Simulation summary

| Crystal | Symmetry | System | Functional | Remark | Result | experimental value |
|---|---|---|---|---|---|---|
| AuCuSi2 | P2/m | neutral Si-on-Au antisite, 32-atom cell, from the pure elements | HSE06 | doubtful: it includes the strain energy of another functional's geometry | E_form 1.93 eV | - |
| Na3Bi | P-3c1 | (10-11) surface plane, 10.3 Å thick film | HSE12s+SOC | - | electron affinity (EA) 3.06 eV | - |
| CdIn2Se4 | I-42m | neutral vacancy on the Cd sublattice, 28 atoms/cell | r²SCAN+rVV10 | doubtful: the cell, or its vacuum, may be too small for this result | theoretical max. energy gap near EF 0.304 eV; theoretical E_LUMO − E_HOMO 0.304 eV | undoped CdIn2Se4 (α, P-42m): band gap 1.55 eV (indirect, photoconductivity) |
| HfZrAg | P4/nmm | neutral vacancy on the Hf sublattice, pure-element reservoirs, 24-atom supercell | r²SCAN | - | E_form 2.83 eV | - |